Computed values

| Compound | Symmetry | Case | Functional | Remark | Result |
|---|---|---|---|---|---|
| amorphous indium gallium zinc oxide with an atomic ratio of In:Ga:Zn = 1:1:4 | - | O atom (bonded to 1 Ga and 3 Zn at 1.91 to 2.00 Å), sample 1, generated by quenching, no defect introduced | DFT-r2SCAN | such values missed their lab check; a learned potential made the glass | ¹⁷O quadrupole coupling C_Q (eQV_zz/h) 2.05 MHz; electric field gradient asymmetry parameter 0.31 |
| 4-cation-layer rutile (P42/mnm) GeO2(110) slab in vacuum | - | εxx = εyy = +2%, clean slab | r2SCAN+rVV10 | this method missed its lab check | cation layer 1–2 spacing change vs. bulk (layer 1 at surface, avg. of both sides) 1.0 %; cation layer 2–3 spacing change vs. bulk (layer 1 at surface, avg. of both sides) 0.2 % |
| gas-phase dissociative electron attachment e⁻ + Ir(CNMe) → Ir + CNMe⁻ (as loosely held pieces) | - | CNMe: methyl isocyanide | CCSD(T)//ωB97X-D3(BJ) | not checked against measurements; some of this molecule's thresholds have a large triples correction | minimum energy thermochemically required for the reaction at 0 K 2.92 eV |
| amorphous Ta2O5 surface with an OH density of 4.7 nm⁻² | - | reaction O-[C5H13O2Si]* + MoO2Cl2 → O-MoO2Cl* + [C5H13O2Si]Cl at a full inhibitor layer of trimethoxy(propyl)silane (bound by Si(nPr)(OMe)3 + H* → SiC5H13O2* + CH4O; 1.6 per nm²), less one molecule per cell,, lateral cell area: 1.27 nm² | optB88-vdW//r2SCAN+rVV10 | not checked against measurements; one patch of a glass that a learned potential made; the slab has a lower form | final-state energy with products adsorbed, relative to reactants at infinite separation -0.20 eV |
| gaseous SiCl3(OSiMe3)⁺ | - | doublet, cation of: trichloro(trimethylsiloxy)silane | ωB97X-D3(BJ) | - | largest Cl-Si-O angle (at the central atom) 108 degrees |
| OH-terminated amorphous Al2O3 (7.2 OH nm⁻²) | - | surface O atom (bonded to H and Al, and to Al of the adsorbate; 0.1 Å below the adsorbate-free surface's top heavy atom) beside intact adsorbed AlCl3, 0.90 nm⁻² coverage | r2SCAN ΔSCF on r2SCAN+rVV10 geometries | its lab check passed, but had no case like this; one small patch, and a learned potential made the glass; the surface is metastable, as it has a lower form; a bond of the surface opens | binding energy Eb of the oxygen 1s level with respect to the vacuum level of the surface without adsorbates (calibrated to one measured line) 538.40 eV; XPS chemical shift of O 1s from the substrate component 2.37 eV; O 1s core-level shift excluding final-state screening, relative to the same line of the substrate 1.44 eV; core-hole screening contribution to the O 1s BE shift relative to the substrate signal 0.93 eV |
| CH3CH(CH3)C(CH3)CH3 adsorbed on Ru(0001) | - | - | rev-vdW-DF2 | some starts fell apart, so it may be short-lived | d(C_ads–Ru_surf), shortest 2.20 Å; longest C-C bond length in the adsorbate 1.55 Å; C-H bond length of the adsorbed species 1.15 Å |
| gaseous BCl2(OSiMe3) | - | - | PBE0-D3(BJ) | - | permanent dipole moment 2.93 D; energy of the highest occupied molecular orbital -8.58 eV; theoretical E_LUMO − E_HOMO 8.21 eV; zero-point vibrational energy 322.2 kJ/mol; S°_298 450 J/(mol K); harmonic frequency of the strongest IR band 1429 1/cm |
| the aqueous reaction H2O + SiH2(OH)(SbH2) → SiH2(OH)2 + SbH3 | - | undissociated molecules at 1 mol/L in pure water, no explicit solvent | ωB97M-V/C-PCM//B3LYP-D4 | checked against only a few measurements | ΔrG(25 °C) -90.2 kJ/mol |
| monoclinic IGZO | #10 | Nb incorporated on the Ga sublattice, Ga and Zn ordered in rows, charge +2, atom: Ga with 4 O at 1.85 to 1.90 Å, 3.3 Å from the defect | r2SCAN ΔSCF | such values missed their lab check, which had only other elements | EB(Ga 2p) − EB(Ga 2p, perfect crystal) 0.90 eV; initial-state Ga 2p binding-energy shift with respect to the pristine crystal 0.92 eV; final-state term of the Ga 2p CLS (referenced to the defect-free bulk) -0.02 eV |
| monoclinic hafnium oxide | #14 | Cr incorporated on the Hf sublattice, q = +1, S = 1/2, approximately C1 symmetry | DFT-HSE06 | - | total chromium spin population 1.21 electrons; total hafnium spin population 0.02 electrons; total oxygen spin population -0.23 electrons |
| transition state of the second step of aqueous silicon–nitrogen bond cleavage by H2SO4 in the silicon nitride model compound Si(OH)3–NH2 | - | 3 further explicit waters, etchant at 1 mol/L, its parts already together, associative path; at this point: Si-N breaks and 2 H transfers | B3LYP-D4/C-PCM | - | d(Si–N) for the bond to the leaving group 2.912 Å; imaginary frequency (absolute value) 80 1/cm |